AlN [Fd-3]
functional: DFT (r2SCAN)
bulk modulus: 109 GPa
measured: AlN (wurtzite, P63mc): bulk modulus = 210.4 GPa (derived from measured elastic constants)

Fe2InO4 [Cm, no. 8]
functional: r2SCAN+U
net magnetic moment: 0.33 μB per atom

DyMn4Si2 [P4_2/mnm, no. 136]
functional: DFT (r2SCAN)
shear modulus: 66 GPa
Young's modulus: 155 GPa

Nb3Fe2Pd [Fd-3m, no. 227]
functional: DFT (r2SCAN)
remark: the magnetic order is undecided
net magnetic moment: 0.58 μB per atom

FeInO3 [C2/m, no. 12]
functional: DFT (r2SCAN)
largest atomic moment: 3.62 μB
magnetisation: 0.00 T
lead of parallel spins over the best other order: -189 meV per magnetic atom

LaYb2N3 [P4mm]
functional: DFT (r2SCAN)
volume: 15.4 Å³ per atom

MgMn3Ni3Rh [R-3m, no. 166]
functional: DFT (r2SCAN)
formation energy: -0.31 eV per atom

Cu3B7O13 [F-43c, no. 219]
functional: r2SCAN+U
density: 3.64 g/cm³
energy above competing phases: 30 meV/atom
states at Fermi level: 0.31 per eV per atom

CuMoO4 [I41md]
functional: r2SCAN+U
lead of the best altermagnetic order over the best other: -5.0 meV per magnetic atom

Nb5MoSb2 [I4/mcm]
functional: DFT (r2SCAN)
volume: 18.7 Å³ per atom

α-Y2TiO5
functional: r2SCAN+rVV10
net magnetic moment: 0.00 μB per atom

Ge2NbO6 [C2/m, no. 12]
functional: DFT (r2SCAN)
volume: 10.1 Å³ per atom

YBeVO4 [P2_1/m, no. 11]
functional: DFT (r2SCAN)
density: 4.84 g/cm³
energy above competing phases: 139 meV/atom
cohesive energy: 6.49 eV/atom

ScTa3V2Fe12 [I-4m2, no. 119]
functional: DFT (r2SCAN)
shear modulus: 104 GPa
Young's modulus: 259 GPa

LuZrO3F [Pc, no. 7]
functional: DFT (r2SCAN)
formation energy: -3.90 eV per atom

Ta8Mn7In5 [P4/mmm]
functional: DFT (r2SCAN)
formation energy: -0.05 eV per atom

CuRuO4 [Cmmm, no. 65]
functional: r2SCAN+rVV10
formation energy: -0.91 eV per atom

AlSi3C3N [P3m1, no. 156]
functional: DFT (r2SCAN)
density: 3.23 g/cm³
energy above competing phases: 30 meV/atom
cohesive energy: 6.26 eV/atom

(011) Nd6Fe2Ga surface [Immm, no. 71]
functional: DFT (r2SCAN)
surface energy: 0.97 J/m²

VWSn2 [Cmmm, no. 65]
functional: DFT (r2SCAN)
formation energy: 0.13 eV per atom

Zr2O3(CO3) [P2_1/c, no. 14]
functional: r2SCAN+rVV10
volume: 11.7 Å³ per atom

YMn2P2 [I4/mmm]
functional: r2SCAN+rVV10
remark: the magnetic order is undecided
net magnetic moment: 0.00 μB per atom

Cr2WSe5 [P63]
functional: r2SCAN+rVV10
density: 6.69 g/cm³
energy above competing phases: 57 meV/atom
cohesive energy: 4.37 eV/atom
states at Fermi level: 0.19 per eV per atom

MnRhAl2 [I4/mmm, no. 139]
functional: DFT (r2SCAN)
largest atomic moment: 3.37 μB
magnetisation: 0.00 T
size of the spin polarisation at Fermi level: 0.00 %
lead of parallel spins over the best other order: -121 meV per magnetic atom